Task: estimate the DFT (r2SCAN) result for Li3Mg2NpS6 [C2/m].
Answer: VB1–VB2 splitting in the spin channel of the VBM 0.13 eV

Q: What does DFT (r2SCAN) give for CrRh4Pt [Pmmm]?
A: The nearest-neighbour Rh–Rh distance is 2.61 Å, the nearest-neighbour Cr–Rh distance is 2.63 Å and the nearest-neighbour Pt–Pt distance is 2.70 Å.